monoclinic Ga$_6$As$_5$Sb [Pm, #6], neutral arsenic monovacancy (V$_\text{As}$) (site 2 of 5), relative to the pure elements, supercell of 48 atoms | DFT (PBEsol) | E$_{form}$ 3.01 eV
Sn$_2$O$_3$, antimony atom occupying a tin lattice site (Sb$_\text{Sn}$) (6-fold site) in a sheet, on 1 of 12 sublattice sites | DFT (PBEsol) | net spin magnetisation per cell 1 μ_B | highest spin moment of any atom 0.155 μ_B